First-principles data

## acetic acid adsorbed on fluorinated MgO(111), with 13.1 bridging F per nm², coverage 1.09 per nm², intact
ωB97M-V//r²SCAN+rVV10 results
remark: not checked against measurements
E_ad (negative values indicate attraction to the surface): -0.29 eV

## diamond(111), with one H on each top C atom, after adsorbing 9.1 O per nm², reaction H2O(g) → O(surface) + H2(g), 0.88 nm² cell
RPBE//r²SCAN+rVV10 results
remark: r2SCAN+rVV10 missed its lab check on metals
average reaction energy from zero to this coverage: 1.02 eV

## originally bare β-Si3N4(10-10) where 2 N were replaced by 3 O at 6.0 per nm², recoil ejection of SiO from the surface, kick along the outward normal to the group SiO as a whole with ligands that it shared with its neighbours, which has 3 Si-O and 1 O-Si bonds to the surface and whose Si lies 2.42 Å below the highest atom, 1.32 nm² cell at 0 K
r²SCAN+rVV10 on r²SCAN geometries results
remark: not checked against measurements
rigid separation energy of neutral SiO from the surface (no atoms relaxed): 17.55 eV

## amorphous oxide of Ga and Zn in the atomic ratio 2:1, O atom (bonded to 3 Ga; 3.14 Å from the defect) at an O vacancy (charge 0; the missing O was bonded to 2 Ga and 2 Zn; nearest metals Ga at 1.6 Å, Ga at 1.8 Å, Zn at 2.5 Å, Zn at 2.6 Å and Zn at 2.8 Å)
DFT-r2SCAN results
remark: not checked against measurements; a learned potential made the glass; with the core hole its sign may differ
initial-state O 1s core-level binding energy shift relative to the O average in the defect-free film: 0.09 eV
initial-state O 1s core-level shift (CLS) from the same atom's binding energy in the pristine structure: 0.04 eV

## amorphous Ga2O3, reaction Ga-O + NH3 → Ga-NH2 + H-O of one molecule with one Ga-O bond, at one 1.79 Å bond picked for a low transition state and for a low product, with the attacked Ga bonded to 4 O, and the leaving O to 2 Ga at an angle of 103° to the bond
PBE0-D3(BJ) on r²SCAN+rVV10 geometries results
remark: barely checked against measurements; a learned potential made the glass; other bonds change too; probably about 0.2 eV too low, to judge by coupled cluster on molecules; the search is unsure in glasses with a metal; the attacked bond doesn't fully break; includes a lasting rearrangement of the glass
E_TS (vs. free gas + empty glass): -0.21 eV

## O at the asymmetric 52.2° grain boundary (3 -4 0)/(2 -11 10) (Σ75) in CsCl-type NiAl, lowest arrangement found, 3.25 solute atoms per nm²
DFT-r2SCAN results
remark: not checked against measurements; counted from an added atom in the bulk, though it's lower there on a host's site; a lower structure may exist; may depend on the cell's size
segregation energy from an interstitial site in bulk NiAl (negative if bound) (mean per solute atom): -2.75 eV

## amorphous In-Zn oxide (In:Zn = 5:1), O atom (of those within 4 Å) whose 1s level changes most at an O vacancy (charge +2)
r²SCAN ΔSCF results
remark: not checked against measurements; a learned potential made the glass; without the cell's charged background, about 0.2 eV higher per unit of positive charge; some sites aren't minima in HSE06; some sites include a lasting rearrangement of the glass
site-averaged O 1s CLS in 4-fold indium coordination (13 sites, site BE minus mean O BE in the defect-free film): 0.44 eV

## *MoF6 → *MoF5 + *F on CO*-precovered Mo(321), 7.2 CO* nm⁻², 1.11 nm² cell
harmonic transition-state theory on rev-vdW-DF2 results
remark: this method missed its lab check on clean surfaces' barriers; the layer rearranges into a higher form than its reference, and a lower one may exist; an adsorbed state may be short-lived; may be too fast, as any rise to the separated fragments isn't counted
log10 of the rate constant of the forward reaction in s⁻¹ at 200 °C: 9.1
log10 of the rate constant of the forward reaction in s⁻¹ at 300 °C: 9.4
log10 of the rate constant of the forward reaction in s⁻¹ at 400 °C: 9.6

## formation of RuCl2(CO)2* and CO* from RuCl2(CO)3* on the (0001) facet of Ru already carrying 7.9 CO* per nm², 1.02 nm² cell
harmonic transition-state theory on RPBE//rev-vdW-DF2 results
remark: may be too fast, as any rise to the separated fragments isn't counted
log10 of the unblocked reaction probability per gas-surface encounter at 300 °C (no blocking by the layer): -25.8

## HfZrO4 (hafnium zirconate) (Pc, monoclinic), hydrogen interstitial defect adjacent to yttrium incorporated on the zirconium sublattice, net spin 1 μB at charge -1 and 0 μB at charge -2, in a metastable form at charge -1
HISS results
remark: one charge is never the lowest (negative U); such values missed their lab check
vertical emission energy for radiative capture of an electron by the defect in charge state -1: 0.83 eV
vertical photoionisation energy for electron release from charge state -2: 5.52 eV

## zinc-blende GaP (F-43m), Cd on Ga's site next to Mg on Ga's site, charge -1, spin 1/2, about Cs symmetry
DD-PBE0 on HSE06 geometries results
total cadmium spin population: 0.04 electrons
total gallium spin population: 0.06 electrons
total magnesium spin population: 0.03 electrons
total phosphorus spin population: 0.88 electrons

## diffusion of the Ge interstitial or interstitialcy along the Σ5 (310)[001] symmetric tilt grain boundary in diamond-cubic Si, charge 0
DFT-PBEsol results
remark: not checked against measurements; a filled level lies in the conduction band, so the defect's own charge may not be the cell's
migration barrier along [001]: 0.71 eV
minimum migration barrier over directions, relative to the bulk value: 0.20 eV
migration barrier in the easiest direction minus the bulk's, plus the segregation energy: -0.99 eV

## wurtzite ZnO (P63mc), Ag on Zn's site next to a vacancy of Zn, charge -2, spin 1/2, about Cs symmetry, nucleus: O with 3 Zn at 1.92 to 1.97 Å and 1 Ag at 2.07 Å, 2.07 Å from the atom with the most spin
DFT-HSE06 results
p-projected spin magnetization within the atom's PAW sphere: 0.061 electrons

## α-cristobalite SiO2(101) surface with 4.9 single silanol groups per nm², band of the O-H stretch of hydrogen-bonded OH bonded to Si (one mode per cell) at the reacting site before the step O-Hf(C5H5)2Cl* + H2O → O-Hf(C5H5)2(OH)* + HCl (earlier: HfCp2Cl2 binds at O-H and loses Cl as HCl), 1.6 nm² cell
rev-vdW-DF2 results
remark: not checked against measurements
surface-normal component of the infrared intensity per cell: 170 km/mol

## dissociation of cod* into cyclo[CH2CH2CHCHCH2CHCHCH]* and H* on Ir(100), cod: 1,5-cyclooctadiene
optB88-vdW//rev-vdW-DF2 results
remark: not checked against measurements
ΔE_r (each adsorbed species calculated separately): -0.64 eV

## aqueous wet-etch step in which HF breaks the Si-Cl bond of Si(SiH3)3-Cl (a cluster model for silicon previously etched with a halogen), 1 further explicit water, etchant at 1 mol/L, associative path
LC-ωPBE-D3(BJ)/SMD//B3LYP-D4 results
remark: this method missed its lab check
complexation free energy at 25 °C (reactant complex minus separated reactants): 32.1 kJ/mol
relative Gibbs energy of the intermediate adduct (25 °C, separated reactants taken as zero): 51.8 kJ/mol
Gibbs free energy change from the separated reactants to the product complex at 25 °C: 32.8 kJ/mol

## HfO2 (Pca21), N on O's site next to N on O's site, charge +3, at a 3-fold site of O and a 4-fold site of O, C1 symmetry
DFT-r2SCAN results
N-N bond distance at the defect site: 1.173 Å
net μ_spin: 1 μ_B

## aqueous cleavage of the Si-Si bond of SiF2-Si on an edge of a ten-atom silicon cage capped with H, as on a (100) face (a cluster model of silicon), by water (helped by H3PO4), 3 further explicit waters, etchant at 1 mol/L, associative path
PBE0-D3(BJ)/SMD//B3LYP-D4 results
remark: this method missed its lab check; the change with temperature is unreliable
log10(k_Eyring/s⁻¹) per bond at 80 °C with 1 mol/L etchant: -0.8
log10(k_Eyring/s⁻¹) per bond at 160 °C with 1 mol/L etchant: -0.3

## the reaction PtF* + H* → Pt* + HF* on Pt(111)
optB88-vdW//rev-vdW-DF2 results
remark: the same calculation in rev-vdW-DF2 missed its lab check; the saddle is only one stage's, and another may be higher; DFT didn't follow the whole path
barrier height from the separately adsorbed reactants: 0.44 eV

## gaseous MgCp(NHtBu), name: (tert-butylamido)(cyclopentadienyl)magnesium
binary-encounter-Bethe (BEB) theory on G0W0 levels//ωB97X-D3(BJ) results
remark: not checked against measurements
total EI cross section (50 eV): 28.4 Å²
total EI cross section (70 eV): 29.6 Å²
total EI cross section (100 eV): 28.4 Å²
total EI cross section (200 eV): 22.2 Å²
total EI cross section (500 eV): 12.8 Å²
total EI cross section (1000 eV): 7.72 Å²

## bare ZrN(100), ordered monolayer of the carboxylic acid C9H18O2 (R-COOH → RCOO* + ½ H2, R = octyl)
BEEF-vdW on rev-vdW-DF2 geometries results
remark: this kind of calculation missed its lab check
surface coverage that minimizes the energy per molecule (out of 3.18, 3.82 and 4.77): 3.82 molecules/nm²

## the reaction SiH3CH3* → SiH2CH3* + H* on Si-terminated tetragonal WSi2(112) precovered with 18.5 W per nm², 1.24 nm² cell
harmonic transition-state theory on rev-vdW-DF2 results
remark: this method missed its lab check on clean surfaces' barriers; an adsorbed state may be short-lived; the barrier may be far too high, as the path may not begin at the reactant's lowest pose; the layer is metastable; the barrier may be far too high, as the top wasn't joined to the reactant; no saddle, as the path falls straight to the products
log10 of the backward rate constant in site⁻¹ s⁻¹ at 300 °C and unit coverages: -2.5

## gaseous InH2(hmds), name: (bis(trimethylsilyl)amido)dihydridoindium
binary-encounter-Bethe (BEB) theory on G0W0 levels//ωB97X-D3(BJ) results
remark: this method missed its lab check
σ_max (total electron-impact ionization): 33.7 Å²

## Ti on Mo's site in free-standing monolayer MoS2 (2H) under 2% biaxial compression
DFT-HSE06 results
remark: such sites, shapes and spins missed their lab check
net atomic charge of Ti from Bader analysis, charge state -1: 1.68 e
total magnetic moment (spin only) in charge state -2: 0.0 μ_B
nearest-neighbor distance of the Ti atom (to S) in the -2 charge state: 2.38 Å
net atomic charge of Ti from Bader analysis, charge state -2: 1.67 e

## SiO2 on 4H-SiC(11-20), O atom (bonded to 2 Si at 1.56 to 1.65 Å with an angle of 172°; 4.4 Å from the defect's centre; 4.6 Å into the amorphous SiO2 from the interface) at an O vacancy (charge -2; 2.0 Å into the amorphous SiO2 from the interface) in a stack
r²SCAN ΔSCF on HSE06 geometries results
remark: atoms' shifts narrowly missed their lab check; one small model of the interface; its carriers may lie in a trap of the stack's own; the defect has rebonded away from its first site; not converged with the cell's size
O 1s binding energy shift with respect to the same atom without the defect: -1.95 eV

## gas-phase dissociation Cu(acac)(C2Me2)⁺ → Cu(C2Me2) + acac⁺ (rearranged), C2Me2: 2-butyne, acac: acetylacetonato
ωB97M-V//ωB97X-D3(BJ) results
remark: not checked against measurements; the double hybrid and the other functionals disagree
dissociation energy at 0 K: 5.60 eV

## near-interface Zn-O bond in amorphous Al2O3/ZnO(11-20), 0.1 Å into the ZnO from interface 1, total charge 0, reaction: Zn-O + H2 → Zn-H + H-O
r²SCAN+rVV10 results
remark: one path at one site in one model; the reactants have a lower arrangement; not checked against measurements
energy of the initial state with respect to the neutral site plus free H2: 2.18 eV

## O diffusion along the coincidence interface of Ru(0001) with N-terminated WC-type TaN(0001), matched at 16:13 surface cells, rotated by 13.9°, TaN strained by 2.2% and 2.2%
DFT-PBEsol results
remark: the same calculation in r2SCAN missed its lab check; an idealized interface
energy of substitutional O above the most favourable O configuration there: 0.00 eV
energy of the O interstitial relative to the lowest-energy O configuration there: 1.32 eV

## Co (Fm-3m), solute Cu on the (111) surface, unreconstructed, with the B step (close-packed, with a triangular microfacet), on the vicinal (332) surface with terraces 11.3 Å wide, one Cu per 7.3 Å of step, with Cu in place of a top-layer Co atom in the terrace's middle
DFT-PBEsol results
local magnetic moment on Cu: 0.1 μ_B

## c-boron monoarsenide, silicon incorporated on the boron sublattice adjacent to silicon incorporated on the boron sublattice, charge 0
DFT-r2SCAN results
remark: such values missed their lab check, which had only other elements; one k-point can split like atoms by about 0.3 eV
B 1s ΔBE (initial state, defective minus perfect crystal, 2-atom average at 3.0 Å from the defect center): 0.01 eV
initial-state B 1s core-level binding energy shift relative to the pristine crystal for an atom 3.3 Å from the defect center: 0.07 eV
B 1s ΔBE (initial state, defective minus perfect crystal, 4-atom average at 3.8 Å from the defect center): 0.11 eV
B 1s ΔBE (initial state, defective minus perfect crystal, 2-atom average at 4.5 Å from the defect center): 0.11 eV

## amorphous InGaZnO4 (cooled at 3 K/ps), O atom (bonded to 1 In, 1 Ga and 2 Zn; 3.28 Å from the defect) at an O vacancy (charge 0; the missing O was bonded to 2 In and 1 Ga; nearest metals In at 1.4 Å, In at 2.3 Å, Ga at 2.4 Å, In at 3.1 Å and Zn at 3.2 Å)
DFT-r2SCAN results
remark: such values missed their lab check; a learned potential made the glass
C_Q(¹⁷O): -2.08 MHz
quadrupolar asymmetry parameter η_Q: 0.65

## protonolysis reaction RuOF4(g) + HCOOH(g) → RuO(HCOO)F3(g) + HF(g)
PW6B95-D3(BJ)//ωB97X-D3(BJ) (ωB97X-V for some structures) results
remark: the same calculation in ωB97M-V missed its lab check on activation energies; the saddle lies below the separated products
enthalpy barrier at 298 K with respect to the free reactants on the singlet potential energy surface: -22.4 kJ/mol